Simulation summary

gaseous TaF5(NCMe), name: (acetonitrile)pentafluorotantalum by binary-encounter-Bethe (BEB) theory on G0W0 levels//ωB97X-D3(BJ) (remark: not checked against measurements) -> 15 eV total electron ionisation (EI) cross-section 0.198 Å², 20 eV total electron ionisation (EI) cross-section 2.72 Å², 30 eV total electron ionisation (EI) cross-section 7.66 Å², 50 eV total electron ionisation (EI) cross-section 12.8 Å², 70 eV total electron ionisation (EI) cross-section 14.9 Å², 100 eV total electron ionisation (EI) cross-section 15.7 Å²
gaseous ZrF4(NCMe), name: (acetonitrile)tetrafluorozirconium by binary-encounter-Bethe (BEB) theory on G0W0 levels//ωB97X-D3(BJ) (remark: not checked against measurements) -> 15 eV total electron ionisation (EI) cross-section 0.282 Å², 20 eV total electron ionisation (EI) cross-section 2.84 Å², 30 eV total electron ionisation (EI) cross-section 7.36 Å², 50 eV total electron ionisation (EI) cross-section 12.1 Å², 70 eV total electron ionisation (EI) cross-section 13.9 Å², 100 eV total electron ionisation (EI) cross-section 14.6 Å²
gaseous AlF3(OMe2), name: (dimethyl ether)trifluoroaluminium by binary-encounter-Bethe (BEB) theory on G0W0 levels//ωB97X-D3(BJ) (remark: not checked against measurements) -> 15 eV total electron ionisation (EI) cross-section 0.210 Å², 20 eV total electron ionisation (EI) cross-section 2.36 Å², 30 eV total electron ionisation (EI) cross-section 6.51 Å², 50 eV total electron ionisation (EI) cross-section 10.7 Å², 70 eV total electron ionisation (EI) cross-section 12.3 Å², 100 eV total electron ionisation (EI) cross-section 12.7 Å²